{"formula": "ordered In0.5Ga0.5N", "sg": "P3m1", "case": "(11-20) surface, t_film = 8.4 Å", "xc": "PET-OMat-S (machine-learned potential)", "surface energy [J/m²]": 1.22}